Cr1 Te4 Ti1 in C2/m, nanosheet, 1 layer
functional: DFT-LDA
net spin moment: 0.42 μB/atom

Co1 Cu1 Ni1 (110) in I4mm, 7.1 Å film
functional: GGA-PBE
net spin moment: 0.78 μB/atom

B1 Co1 Fe1 (110) in Fmmm, 5.3 Å film
functional: DFT-LDA
net spin moment: 1.01 μB/atom

Ag1 Co1 (11-20) in P-6m2, 5.4 Å film
functional: GGA-PBE
net spin moment: 0.87 μB/atom

Ag, (111) film, about 7 Å thick, with Co for the outermost Ag
functional: GGA-PBE
net spin moment: 1.25 μB/atom

Mn1 Se1, slab cut parallel to the (001) plane, about 10 Å thick, with Fe for the outermost Mn
functional: GGA-PBEsol
net spin moment: 1.75 μB/atom

CoNi in Fd-3m, (001) surface, 6.9 Å film
functional: rev-vdW-DF2
remark: doubtful
net spin moment: 1.20 μB/atom

Co1 Fe2 Ni1 in Pmmm
functional: RPBE
net spin moment: 1.90 μB/atom

Ti3VO8 in C222
functional: r2SCAN meta-GGA
net spin moment: 0.08 μB/atom

Mn1 Pt1 S1 Se3, nanosheet
functional: DFT-LDA
net spin moment: 0.50 μB/atom

Fe1 Ni1 (11-20) in P-6m2, 7.4 Å film
functional: GGA-PBE
net spin moment: 1.69 μB/atom

Re2 S4 Se1 Te3 W2 in Pm
functional: PBE+D3(BJ)
net spin moment: 0.02 μB/atom

Co2 Ni1 (0001) in P-3m1, 18.0 Å film
functional: vdW-DF2
net spin moment: 1.30 μB/atom

Fe3Co2, (0001) film, about 8 Å thick ({111} on the underlying cubic axes), with Pd for the outermost Co
functional: DFT-LDA
net spin moment: 2.00 μB/atom

NiAs-type CrSb (10-10), 3.5 Å film
functional: GGA-PBE
net spin moment: 1.57 μB/atom

Co1 Fe2 (100) in Fmmm, 5.6 Å film
functional: DFT-LDA
net spin moment: 2.34 μB/atom

hübnerite (MnWO4)
functional: SCAN
net spin moment: 0.83 μB/atom

fcc Co (110), 3.7 Å film
functional: DFT-LDA
net spin moment: 1.82 μB/atom

Co1 Ru1 Si2 (100) in P2_1, 13.7 Å film
functional: GGA-PBE
net spin moment: 0.06 μB/atom

B2 CoFe (110) in Pm-3m, 4.0 Å film
functional: GGA-PBE
net spin moment: 2.23 μB/atom

O4 Ti1 V1 in Pmn2_1
functional: GGA-PBEsol
net spin moment: 0.17 μB/atom

MnCuInAl in P4mm, (110) surface, 6.3 Å film
functional: GGA-PBE
net spin moment: 0.76 μB/atom

N1 Ta1, slab cut parallel to the (11-20) plane, about 7 Å thick, with Mo for the outermost Ta
functional: r2SCAN meta-GGA
net spin moment: 0.19 μB/atom

Cu, slab cut parallel to the (110) plane, about 9 Å thick, with Ni for the outermost Cu
functional: GGA-PBEsol
net spin moment: 0.10 μB/atom

Au1 Ti1, slab cut parallel to the (110) plane, about 7 Å thick
functional: GGA-PBE
net spin moment: 0.45 μB/atom

Ni4 Pd1 (10-11) in R-3m, 6.6 Å film
functional: GGA-PBEsol
net spin moment: 0.62 μB/atom

marcasite FeTe2 (001), 7.7 Å film
functional: optB88-vdW
net spin moment: 0.33 μB/atom

CuNi3 in Pm-3m, (111) surface, 6.0 Å film
functional: GGA-PBEsol
remark: doubtful
net spin moment: 0.45 μB/atom

Co3 Fe2 Ni1 P4 in Pmm2
functional: r2SCAN meta-GGA
net spin moment: 0.26 μB/atom

quaternary Heusler VFeCoAl in F-43m
functional: GGA-PBEsol
net spin moment: 0.23 μB/atom

MnFe2Co2 in C2/m, (001) surface, 4.5 Å film
functional: GGA-PBE
net spin moment: 2.29 μB/atom

Co1 Mn1 Ni1 Pt1, slab cut parallel to the (110) plane, about 8 Å thick (on the ordered crystal's own axes), with W for the outermost Mn
functional: GGA-PBE
net spin moment: 0.79 μB/atom